## Nb solute at the bcc Mo Σ5 (001) twist grain boundary, one solute atom per 0.99 nm²
r2SCAN meta-GGA results
remark: this method missed its lab check
E_seg,min (from a bulk Mo substitutional site, negative if bound): -0.16 eV